First-principles data

According to r2SCAN+U, GdVO3 (space group Pnma) has a saturation magnetization of 1.01 T.